Simulation summary

When In3Pd2Ti2Sc (No. 38) is calculated with DFT-r2SCAN, the quadrupole coupling size (Ti) is 19.7 MHz, the highest NQR line (Ti) is 4.10 MHz, the field gradient Vzz (Pd) is 4.68 ×10²¹ V/m², the field gradient's asymmetry (Pd) is 0.95, the quadrupole coupling size (Pd) is 74.8 MHz and the highest NQR line (Pd) is 19.9 MHz. When ordered Mg2Ge0.5Si0.5 (No. 123) is calculated with DFT-r2SCAN, the quadrupole coupling size (Ge) is 1.09 MHz, the highest NQR line (Ge) is 0.182 MHz, the field gradient Vzz (Si) is -0.083 ×10²¹ V/m² and the field gradient's asymmetry (Si) is 0.00. When ZrInCuSeS2 (No. 63) is calculated with DFT-r2SCAN, the quadrupole coupling size (In) is 54.8 MHz, the highest NQR line (In) is 8.53 MHz, the field gradient Vzz (Zr) is 4.05 ×10²¹ V/m², the field gradient's asymmetry (Zr) is 0.02, the quadrupole coupling size (Zr) is 17.2 MHz and the highest NQR line (Zr) is 5.17 MHz. We ran DFT-r2SCAN on Al2AuRu (No. 65) and found that its quadrupole coupling size (Al) is 7.04 MHz and its highest NQR line (Al) is 1.94 MHz. When ZnLuCsS3 (No. 63) is calculated with r²SCAN+rVV10, the quadrupole coupling size (Lu) is 731 MHz, the highest NQR line (Lu) is 154 MHz, the field gradient Vzz (Zn) is -4.45 ×10²¹ V/m², the field gradient's asymmetry (Zn) is 0.06, the quadrupole coupling size (Zn) is 13.1 MHz and the highest NQR line (Zn) is 3.93 MHz. When NbMoSi (Pnma) is calculated with DFT-r2SCAN, the quadrupole coupling size (Mo) is 2.56 MHz, the highest NQR line (Mo) is 0.718 MHz, the field gradient Vzz (Si) is -1.87 ×10²¹ V/m² and the field gradient's asymmetry (Si) is 0.33. We ran DFT-r2SCAN on PdMnHf4 (No. 123) and found that its quadrupole coupling size (Pd) is 81.6 MHz and its highest NQR line (Pd) is 24.5 MHz. We ran DFT-r2SCAN on La2NCl3 (Ibam) and found that its quadrupole coupling size (N) is 0.335 MHz and its highest NQR line (N) is 0.257 MHz.